Calculated properties

[hybrid DFT (HSE06)] rocksalt ScN in Fm3̄m, (110) face, 16.0 Å thick: electron affinity = 2.79 eV